ordered InAs0.4Sb0.6 (space group Cm, No. 8), neutral vacancy on the indium sublattice (site 4 of 5), vs. pure elements, 30 atoms/cell
functional: PBE
remark: doubtful
formation energy: 2.23 eV

HfNbSe4, sheet
functional: MS2
work function φ: 5.12 eV

Ti3CN2 (space group C2/m)
functional: SevenNet-l3i5 (machine-learned potential)
formation energy from the elements: -1.51 eV atom⁻¹

β-Nb2N (space group P-31m), (10-10) surface, 18.2 Å film
functional: PBEsol
computed band gap: 0.00 eV
expt.: bulk Nb2N (phase not stated): band gap = 0 eV (a metal, no gap)

Mg2ZnO3 (space group Immm, No. 71)
functional: rigid-ion Morse (force field)
atomic volume: 9.4 Å3/atom

CoNiSi4 (space group R-3m), (11-20) surface, 7.5 Å film
functional: PBEsol
surface energy σ: 1.76 J/m²

Al2B3N5 (space group R3m, No. 160), silicon incorporated on the aluminum sublattice (site 2 of 2), 1/8 substitution
functional: LDA
computed widest band gap in the vicinity of the Fermi level: 2.730 eV
computed electronic gap between occupied and empty levels: 0.000 eV

TaSiC2 (space group R3m, No. 160), (11-20) surface, 6.4-Å-thick slab
functional: PBE
conduction band minimum below the vacuum level: 3.84 eV

ordered Si0.5Ge2.5N4 (space group R-3m, No. 166)
functional: GLLB-SC
remark: doubtful
harmonic average of the effective mass of holes over crystal directions: 0.788 m_0

Ag3In (space group C2/m), (100) surface, 5.0 Å film
functional: r2SCAN
work function φ: 4.40 eV

Hf3Nb5N8 (space group Amm2, No. 38)
functional: PBEsol
remark: doubtful: it includes the strain energy of another functional's geometry
formation energy from the elements: -1.51 eV atom⁻¹

ScTaPt2 (space group Amm2), (010) surface, 7.3 Å film
functional: PBEsol
computed band gap: 0.00 eV

Ge2BiSbTe5 (space group Cm, No. 8), (0 1 0) surface, 12.1-Å-thick slab
functional: PBE
conduction band minimum below the vacuum level: 4.07 eV

ordered Si0.75Ge0.25 (space group Imm2, No. 44), neutral germanium self-interstitial, 32-atom simulation cell, Si-rich chemical potentials
functional: r2SCAN
remark: doubtful
formation energy: 3.37 eV

rock-salt indium(II) telluride
functional: PBE
average DOS within approximately ±0.4 eV of the Fermi level: 0.464 states/eV per atom

indium pyrosilicate (In2Si2O7) (space group C2/m, No. 12)
functional: PBE
average electron effective mass: 0.36 m_0

Co2AlO4 (space group Imma, No. 74), zinc incorporated on the cobalt sublattice (4-fold site), 1/8 substitution
functional: PBE
unit-cell edge length a: 5.737 angstrom
length of lattice vector b: 5.771 angstrom
cell parameter along the c axis: 8.140 angstrom
average nearest-neighbor distance at the 4-coordinate dopant site: 1.967 angstrom
relative change in volume per atom: 0.370 %

Co3Pd (space group Imm2, No. 44), (1 0 0) surface, 3.9-Å-thick slab
functional: PBEsol
average DOS within approximately ±0.2 eV of the Fermi level: 1.181 states/eV per atom
spin polarisation near the Fermi level: -69.30 %
highest spin magnetic moment among all atomic sites: 1.941 μ_B

ordered AlSb0.25As0.75 (space group P-43m, No. 215)
functional: B3LYP
computed band gap: 2.05 eV

FeNiB2 (space group Amm2, No. 38), (0 1 0) surface, 5.7-Å-thick slab
functional: PBEsol
total magnetic moment per atom: 0.21 Bohr magnetons per atom

InGa5As6 (space group Cm, No. 8)
functional: PBE0@PBE
computed band gap: 1.50 eV

HfSnSe3S (space group P1, No. 1)
functional: HSE06
computed band gap: 0.33 eV

ordered In0.5Al0.5N (space group P3m1, No. 156)
functional: PBEsol
computed widest band gap in the vicinity of the Fermi level: 0.573 eV
computed electronic gap between occupied and empty levels: 0.573 eV
expt.: In0.5Al0.5N (alloy, wurtzite, P63mc): optical gap = 2.56 eV (film, sputtered on sapphire, degenerate n-type 10^20-10^21 cm-3, Burstein-Moss shifted)

NaAu2CdGe2 (space group Imm2, No. 44)
functional: PBE
unit-cell edge length a: 4.289 angstrom
length of lattice vector b: 7.156 angstrom
cell parameter along the c axis: 8.187 angstrom
theoretical density: 8.915 g/cm3
average distance from each atom to its closest neighbor: 2.748 angstrom
min. internuclear distance: 2.573 angstrom

Rh3AgCu4 (space group P3m1), Mn substituting for Cu (next to 6 Cu and 6 Rh), 25% Mn
functional: PBEsol
unit-cell edge length a: 2.645 angstrom
cell parameter along the c axis: 16.94 angstrom
average nearest-neighbor distance at the 12-coordinate dopant site: 2.568 angstrom
relative change in volume per atom: -1.420 %

TiSn2S6 (space group C2/m, No. 12), atomically thin sheet, 2 ML
functional: PBEsol
computed minimum direct band gap: 0.883 eV

ordered NiGe0.5Si0.5 (space group Pmn21, No. 31), (0 1 0) surface, 10.7-Å-thick slab
functional: PBE
average distance from each atom to its closest neighbor: 2.332 angstrom
distance between the top and bottom atomic planes of the slab: 9.888 angstrom
min. internuclear distance: 2.269 angstrom

Si3GeN4O2 (space group P1, No. 1)
functional: PBEsol
atomic volume: 12.4 Å3/atom

IrCu (space group P4/mmm, No. 123), neutral vacancy on the copper sublattice, 32-atom simulation cell, Cu-rich chemical potentials
functional: PET-OMat-S (machine-learned potential)
formation energy: 1.41 eV

Zr2Ir (space group I4/mcm, No. 140), (1 0 1) surface, 10.6-Å-thick slab
functional: r2SCAN
average DOS within approximately ±0.2 eV of the Fermi level: 1.014 states/eV per atom

PtCu2Al2, slab cut parallel to the (001) plane, ~13 Å slab cut parallel to {110} of the tetragonal parent structure, with Co occupying the outermost Cu sites
functional: PBE+rVV10L
average DOS within approximately ±0.2 eV of the Fermi level: 0.647 states/eV per atom
spin polarisation near the Fermi level: -51.27 %
highest spin magnetic moment among all atomic sites: 0.942 μ_B

ScInAlN3 (space group Cm, No. 8)
functional: PBEsol
formation energy from the elements: -1.06 eV atom⁻¹